{"compound": "SrCrO4", "space_group": "I41/a", "system": "(112) surface, no spin", "method": "DFT-r2SCAN", "surface energy [J/m2]": 0.51}
{"compound": "Mg2CdS3", "space_group": "Cmc21", "method": "DFT-HSE06", "volume [Å³/atom]": 23.6}
{"compound": "Ti2Fe3Sn", "space_group": "P-3m1", "method": "DFT-r2SCAN", "density [g/cm³]": 7.31, "cohesive energy [eV/atom]": 4.60, "states at Fermi level [per eV per atom]": 0.638}
{"compound": "RbFeO3", "space_group": "Pnma", "method": "r2SCAN+U", "volume [Å³/atom]": 17.3}